When Cu$_2$GaAlS$_4$ [I$\bar{4}$] is calculated with Boltzmann equation in r2SCAN, the r2SCAN Boltzmann-transport lattice thermal conductivity anisotropy (highest/lowest direction) at room temperature is 1.05, the lattice thermal conductivity along the least conductive direction at room temperature (BTE, r2SCAN) is 7.97 W/m-K, the average frequency-normalised phonon broadening at room temperature at the r2SCAN level is 2.7 % and the Tr(κ$_L$)/3 at room temperature from DFT (r2SCAN) and the Boltzmann transport equation is 8.22 W/m-K.
When Ba$_4$Nb$_2$O$_9$ [P6$_3$/m] is calculated with DFT-r2SCAN, the cell volume per atom is 18 Å³ per atom.